Formula; Case; Functional; Remark; C 1s core ionization energy (relative to the vacuum level of the surface with no adsorbate, calibrated using one experimental peak) [eV]
hydroxylated anatase TiO2(001), with 4.7 terminal OH per nm²; "C atom (bonded to H, N and C; one of 2 alike) of intact adsorbed pyridine, coverage 0.78 per nm²"; r²SCAN ΔSCF on r²SCAN+rVV10 geometries; the real surface's full reconstruction is left out; 291.22